Calculated properties

crystal, functional, remark, activation energy E_a (reference: reactants adsorbed separately) [eV]
surface step W(OH)* + H* → W* + H2O* on the W(110) surface, optB88-vdW//rev-vdW-DF2, "the same calculation in rev-vdW-DF2 missed its lab check; the saddle is only one stage's, and another may be higher; DFT didn't follow the whole path", 1.90
elementary step W(OH)Cl4(ads) + H(ads) → WCl4(ads) + H2O(ads) on tetragonal WSi2(112) with Si termination, rev-vdW-DF2, "this method missed its lab check; the surface itself rearranges; a lower path, on which other bonds change too, may exist; a much lower path may exist; only an estimate, as no saddle converged; a reactant or product has no intact minimum; further bonds break past the saddle", 2.86